crystal; symmetry; case; method; remark; result
α-Al2O3; R-3c; Zn on Al's site next to Zr on Al's site, charge -1, spin 1/2, about C1 symmetry, nucleus: Zr with 6 O at 1.96 to 2.23 Å, part of the defect and with the most spin; HSE06; not checked against measurements; "quadrupole coupling eQVzz/h of ⁹¹Zr -40.6 MHz; field-gradient asymmetry η 0.37"
monoclinic ZrO₂; #14; aluminum dopant on a zirconium site adjacent to a scandium dopant on a zirconium site (Al_Zr–Sc_Zr), charge -1, spin 1/2, about C1 symmetry, nucleus: Zr with 7 O at 2.05 to 2.31 Å, 2.31 Å from the atom with the most spin; r2SCAN on HSE06 geometries; this charge is never the stable one; "quadrupole coupling eQVzz/h of ⁹¹Zr -39.8 MHz; net spin on the atom (in its Voronoi cell) -0.013 electrons"
HfZrO4; Pc; Co on Hf's site, polar orthorhombic phase, Hf and Zr in alternate (001) planes, charge +1, spin 1, about C1 symmetry, nucleus: Zr with 7 O at 2.08 to 2.29 Å, 3.63 Å from the atom with the most spin; PBEsol on HSE06 geometries; "not checked against measurements; a lower, rearranged state exists; the ground state is unsure; another electronic state than HSE06's"; quadrupole coupling eQVzz/h of ⁹¹Zr 30.4 MHz
ZrSiO₄; #141; nitrogen dopant on an oxygen site adjacent to a nitrogen dopant on an oxygen site (N_O–N_O), charge +1, spin 1/2, about C1 symmetry, nucleus: Zr with 6 O at 2.06 to 2.42 Å and 2 N at 2.16 to 2.25 Å, 2.16 Å from the atom with the most spin; r2SCAN on HSE06 geometries; a lower, rearranged state exists; "quadrupole coupling eQVzz/h of ⁹¹Zr -33.6 MHz; net spin on the atom (in its Voronoi cell) 0.006 electrons"
alpha-quartz SiO2; P3221; S on O's site next to Zr on Si's site, charge -1, spin 1/2, about C1 symmetry, nucleus: Zr with 3 O at 1.97 to 2.00 Å and 1 S at 2.47 Å, part of the defect and with the most spin; DD-PBE0 on HSE06 geometries; not checked against measurements; quadrupole coupling eQVzz/h of ⁹¹Zr -51.1 MHz
baddeleyite-type HfO₂; -; magnesium dopant on a hafnium site adjacent to a zirconium dopant on a hafnium site (Mg_Hf–Zr_Hf), charge -1, spin 1/2, about C1 symmetry, nucleus: Zr with 7 O at 1.97 to 2.32 Å, part of the defect, 4.33 Å from the atom with the most spin; HSE06; this charge is never the stable one; "quadrupole coupling eQVzz/h of ⁹¹Zr -24.5 MHz; field-gradient asymmetry η 0.65; net spin on the atom (in its Voronoi cell) 0.000 electrons"
wurtzite AlN; P63mc; Zn on Al's site next to Zr on Al's site, charge -1, spin 1/2, about Cs symmetry, nucleus: Zr with 5 N at 1.99 to 2.70 Å, part of the defect and with the most spin; PBEsol on HSE06 geometries; not checked against measurements; quadrupole coupling eQVzz/h of ⁹¹Zr -26.7 MHz